Computed values

At the DFT (r2SCAN) level, Ir5 La1 Si2 (Immm) shows a calculated band gap of 0.00 eV.

According to DFT (r2SCAN), Mo1 Rh1 Si1 (Pnma) has a volume of 13.9 Å³ per atom.

At the hybrid DFT (HSE06) level, Rb3 Sc2 Se6 Tb1 (C2/m) (remark: 4f levels left out) shows a calculated band gap of 2.41 eV.

According to r2SCAN shifted to the HSE06 gap, As2 N2 Th3 (C2/m) has a refractive index at 589 nm (along b) of 3.63, a refractive index at 589 nm (at 46° from c) of 3.82 and a refractive index at 589 nm (at 14° from a) of 4.28.

According to hybrid DFT (HSE06), NaMnRhSe3 (Cmcm) has a calculated least direct gap of 0.55 eV.

According to DFT (r2SCAN), Nb2RhTe4 (C2/m) has an elastic constant (C44) of 44.8 GPa, an elastic constant (C55) of 39.0 GPa, an elastic constant (C66) of 40.8 GPa, an elastic constant (C15) of -4.9 GPa, an elastic constant (C25) of 15.9 GPa and an elastic constant (C35) of 9.1 GPa.

According to DFT (r2SCAN), Ca1 Ir5 Zn7 (Imm2) has a states at the Fermi level per eV per atom of its element (Ca 3d) of 0.33, a states at the Fermi level per eV per atom of its element (Ir 5d) of 0.86 and a states at the Fermi level per eV per atom of its element (Zn 3d) of 0.020.

According to r2SCAN+U, Cu2 F5 Ni1 (Cmcm) has a field gradient Vzz (Cu) of -9.84 ×10²¹ V/m², a field gradient's asymmetry (Cu) of 0.58, a quadrupole coupling size (Cu) of 52.3 MHz, a highest NQR line (Cu) of 27.6 MHz, a field gradient Vzz (Ni) of 4.52 ×10²¹ V/m² and a field gradient's asymmetry (Ni) of 0.27.